| Formula | Space group | System | Method | Remark | ⁶¹Ni quadrupole coupling constant [MHz] |
|---|---|---|---|---|---|
| zinc-blende SiGe | F-43m | Ni on Si's site, an ordered alloy, charge -2, spin 1, about C3v symmetry, nucleus: Ni with 4 Ge at 2.33 Å, part of the defect and with the most spin | PBEsol on HSE06 geometries | not checked against measurements; not a gapped ground state in this method | -14.3 |
| zinc-blende SiC | - | substitutional nickel impurity at the silicon site, 3C polytype, charge +1, spin 1/2, about C3v symmetry, nucleus: Ni with 4 C at 1.92 to 1.93 Å, part of the defect and with the most spin | DD-PBE0 on HSE06 geometries | not checked against measurements | -41.3 |